DFT results

When rhombohedral Ag3 As1 O3 in R3c (+2% biaxial strain in the (0001) plane) is calculated with DFT (PBEsol), the V/N is 14.0 Å3/atom.
We ran PET-OMAD-S (machine-learned potential) on ZnAl4 in Ccce and found that its V/N is 17.5 Å3/atom.